{"formula": "Sb substituting for Si at the (110) twin boundary in MnP-type NiSi", "case": "one solute atom per 0.68 nm²", "xc": "PBEsol", "remark": "not checked against measurements", "minimum segregation energy over all sites, relative to a substitutional site in bulk NiSi (negative if bound) [eV]": -0.19}
{"formula": "S substituting for Ni at the coincidence interface of Pnma NiSi(010) with Ta-terminated WC-type TaN(0001)", "case": "substituting on the most compressed Ni site, one solute atom per 1.42 nm², matched at 5:19 surface cells, rotated by 7.4°, TaN strained by 3.5% and -3%", "xc": "r²SCAN", "remark": "not checked against measurements; an idealized interface, with no sites tried inside the TaN", "E_seg vs. substitutional solute in bulk NiSi (E_seg < 0: segregation favored) [eV]": -1.24}